trigonal Ge₂Sb₂Te₅(0001)/tetragonal SrHBr(001) stack
functional: r2SCAN+rVV10
work of separation: 0.196 J/m²
shortest distance across: 3.70 Å
interface dipole: 0.129 eV